DFT results

bixbyite Y<sub>2</sub>O<sub>3</sub>, F at the O position neighboring Zr at the Y position, charge +1, spin 1/2, on the Y site with 6 O at a mean 2.28 Å, about C1 symmetry, nucleus: Zr with 5 O at 2.06 to 2.25 Å, part of the defect and with the most spin by HSE06 (remark: hardly checked against measurements for such a metal; the orbital term is left out, and may be large; the isotropic part lacks core polarization) -> axial ⁹¹Zr hyperfine coupling b (A∥ = a + 2b) -8.21 MHz
F dopant at the O site of amorphous Ga-Zn-O with cation ratio Ga:Zn = 1:1, at the oxygen site whose three bonds to gallium measured 1.88, 1.88 and 1.97 Å before defect formation by HSE06 (relaxed in HSE06) (remark: a learned potential made the glass; not checked against measurements; one site in one model) -> Fermi level, counted upwards from the conduction band minimum, at which the ion takes two electrons and parts into a neutral O vacancy and a distant ion (charge +1) -0.01 eV
MoP [P-6m2], Rh migration by the interstitial mechanism by r²SCAN (remark: not checked against measurements) -> migration barrier (along [001]) 1.90 eV, migration barrier (in all three dimensions) 2.27 eV, solution energy at the highest saddle (against bulk Rh) 6.49 eV
c-BN, Si at the B position neighboring a N vacancy, ground-state configuration in each charge state by HSE06 (remark: not checked against measurements) -> change in formation energy at a hydrostatic volume change of -1.5% (charge 0) 117 meV, change in formation energy at a hydrostatic volume change of +1.5% (charge 0) -120 meV, change in formation energy at -2% biaxial strain in the (001) plane in the most favourable orientation (charge 0) 220 meV, change in formation energy at +2% biaxial strain in the (001) plane in the most favourable orientation (charge 0) -270 meV, change in formation energy at -1% strain under uniaxial stress along [110] in the most favourable orientation (charge 0) -46 meV, change in formation energy at +1% strain under uniaxial stress along [110] in the most favourable orientation (charge 0) -169 meV
HCl-exposed hydroxylated m-ZrO<sub>2</sub>(001) (starting surface 7.5 bridging OH/nm², HCl uptake 7.5 per nm²), 1.07 nm² slab cell by rev-vdW-DF2//r²SCAN+rVV10 (remark: a rebuilt layer, which a real surface needn't reach) -> shift of the vacuum level from the unmodified surface (against the potential deep in the slab) 1.16 eV
bixbyite In<sub>2</sub>O<sub>3</sub>, Ru at the In position, charge +1, spin 1, on the In site with 6 O at a mean 2.18 Å, about Ci symmetry, nucleus: In with 6 O at 2.12 to 2.30 Å, 3.34 Å from the atom with the most spin, mean of 2 alike by PBEsol on HSE06 geometries -> quadrupole coupling eQVzz/h of ¹¹⁵In 164 MHz, net spin on the atom (in its Voronoi cell) 0.013 electrons
amorphous In-Zn-O with In:Zn = 1:2, O atom (neighbours In at 2.05 Å (which has 4 O), In at 2.15 Å (5 O), In at 2.27 Å (5 O); 2.35 Å from the defect) at an O vacancy (charge +2; the missing O was bonded to 2 In and 2 Zn; nearest metals Zn at 2.2 Å, In at 2.5 Å, Zn at 2.6 Å, In at 2.6 Å and Zn at 3.3 Å) by LAK with a full core hole on r²SCAN geometries (remark: such values missed their lab check; a learned potential made the glass) -> shift of the onset of the O K-edge absorption (relative to the same atom without the defect) -0.15 eV, shift of the centroid of the O K-edge absorption (relative to the same atom without the defect) -0.70 eV
amorphous SiO2 with 4.1 OH per nm², band of the bend of OH bonded to Si (mixed with the Si-O stretch of OH bonded to Si; motion of the slab's own bonds; the higher in wavenumber of 2 such; one mode per cell) at the reacting site after the step O-H* + HfCl4 → O-HfCl3* + HCl, 1.5 nm² cell by rev-vdW-DF2 (remark: not checked against measurements; one small patch, and a learned potential made the glass; the product may have lower forms) -> infrared intensity (per cell, field normal to the surface) 21 km/mol